We ran transition-state theory on rev-vdW-DF2//r2SCAN+rVV10 on the reaction [C4H10O3Si]H* + RuO4 → [C4H10O3Si]ORuO2(OH)* at a full inhibitor layer of butyltrihydroxysilane (bound by Si(nBu)(OH)3 + NH2* → SiC4H11O3* + NH3; 3.4 per nm²) on a-Si3N4 surface bearing 4.3 NH2 groups and 4.3 NH groups per nm² (1.16 nm² supercell, gas pressure 10 Pa) (remark: not checked against measurements; its edge-sharing tetrahedra may be unusually reactive; one patch of a glass that a learned potential made; the slab has a lower form; with estimated vibrations) and found that its Arrhenius Ea of the reaction from the adsorbed state at 250 °C is 0.71 eV, its common logarithm of the forward reaction rate coefficient (per second, from the adsorbed state) at 250 °C is 5.2, its log10(k_−1/s⁻¹) for the reverse step at 250 °C is -1.1 and its log10 of the reactive sticking probability at 250 °C is -8.3.

When the reaction O-H* + SiH2(NEt2)2 → O-SiH2(NEt2)* + HNEt2 (SiH2(NEt2)2 = bis(diethylamino)silane) at a full inhibitor layer of (dimethylamino)trimethylsilane (bound by SiMe3(NMe2) + H* → SiC3H9* + C2H7N; 2.8 per nm²), less one molecule per cell, on amorphous SiO2 with 4.1 OH per 100 Å² of surface (1.45 nm² supercell, gas pressure 10 Pa) is calculated with transition-state theory on ωB97M-V//r2SCAN+rVV10 (remark: not checked against measurements; one patch of a glass that a learned potential made; the slab has a lower form; with estimated vibrations), the Arrhenius Ea of the reaction from the adsorbed state at 250 °C is 0.59 eV, the common logarithm of the forward reaction rate coefficient (per second, from the adsorbed state) at 250 °C is 5.5, the log10(k_−1/s⁻¹) for the reverse step at 250 °C is 1.7 and the log10 of the reactive sticking probability at 250 °C is -6.6.

We ran transition-state theory on rev-vdW-DF2//r2SCAN+rVV10 on the reaction HfCp(NMe2)3 → C11H22HfN3* + H* (by C-H scission; HfCp(NMe2)3 = (cyclopentadienyl)tris(dimethylamido)hafnium) at a full inhibitor layer of methanesulfonic acid (bound by MeSO3H → CH3SO3* + ½ H2; 6.1 per nm²) on clean W(110) (1.48 nm² supercell, gas pressure 10 Pa) (remark: not checked against measurements; an inhibitor lifts off the surface, over an unknown barrier; an unconfirmed saddle; includes a rearrangement of the surface; the inhibitors move aside, over an unknown barrier; with estimated vibrations) and found that its Arrhenius Ea of the reaction from the adsorbed state at 250 °C is 1.16 eV, its common logarithm of the forward reaction rate coefficient (per second, from the adsorbed state) at 250 °C is -3.0 and its log10 of the reactive sticking probability at 250 °C is -16.2.